Formula  Space group  System  Method  QE (λ = 320 nm) [%]
K2ZnO2  Ibam  wavelength: 320, thickness: 2000, diameter: 50, bias: 3, gap: HSE06, bands: semilocal  a photodiode's simulation (drift-diffusion, with HSE06's gap and AMSET on r2SCAN's bands)  94